SrYInBr6 in P-31c / r2SCAN+rVV10 / electron mass (in the ab plane) 1.6 m_e / electron mass (along c) 1.1 m_e
ZrAgF5 in Immm / r2SCAN / electron mass (along c) 0.64 m_e / electron mass (along a) 0.72 m_e / electron mass (along b) 0.74 m_e
WLiRbS4 in P21/m / r2SCAN+rVV10 / electron mass (along b) 1.0 m_e / electron mass (at 2° from a) 1.1 m_e / electron mass (at 2° from the normal to the ab plane) 15 m_e
CoZnRb3Cs3O5 in Cm / r2SCAN+U / electron mass (along b) 0.39 m_e / electron mass (at 13° from [101]) 0.40 m_e / electron mass (at 10° from [10−1]) 0.50 m_e